Computed values

Crystal; Symmetry; Functional; Volume [Å³/atom]
CdIBr; R3m, rhombohedral; r2SCAN+rVV10; 32.3